{"formula": "ordered Ge₀.₅Si₀.₅C", "sg": "R3m, No. 160", "case": "neutral interstitial Cu (Cuᵢ), 28 atoms/cell", "xc": "GGA-PBE", "largest atomic shift in the host crystal [Å]": 0.128}
{"formula": "1T-platinum diselenide", "sg": "P-3m1, No. 164", "case": "neutral interstitial H (Hᵢ), 27 atoms/cell", "xc": "PBE+D3(BJ)", "largest atomic shift in the host crystal [Å]": 0.456}
{"formula": "HfIr3", "sg": "Pm-3m", "case": "neutral O interstitial, 32-atom cell", "xc": "r²SCAN", "largest atomic shift in the host crystal [Å]": 0.145}
{"formula": "β-Ge3N4", "sg": "P63/m", "case": "neutral O interstitial, 28-atom cell", "xc": "GGA-PBEsol", "largest atomic shift in the host crystal [Å]": 0.434}